At the SCAN level, ordered CaTe0.8Se0.2 (space group I4/m, #87) shows a ρ of 4.22 g cm⁻³.